compound & space group & functional & remark & top zone-centre optical mode [cm^-1] \\
\hline
SnPbGePAs & P1 & LDA & without LO-TO splitting & 304 \\
Pd3V & P63/mmc & LDA & without LO-TO splitting & 252 \\
C13H9BrN2O2Te & P21/c & rVV10 & without LO-TO splitting & 3137 \\
Cd2AgPt3 & P4/mmm & PBEsol & without LO-TO splitting & 186 \\
Y2CoAgO6 & R-3 & PET-OMat-S (machine-learned potential) & without LO-TO splitting & 565 \\
Ga2AlN2P & P3m1 & MACE-MPA-0 (machine-learned potential) & without LO-TO splitting & 587 \\
SnCd3Se2Te2 & R3m & PET-MAD-S 1.6 (machine-learned potential) & without LO-TO splitting & 151 \\
Pt2Pd4La2Si & C2/m & PET-OMat-S (machine-learned potential) & without LO-TO splitting & 376 \\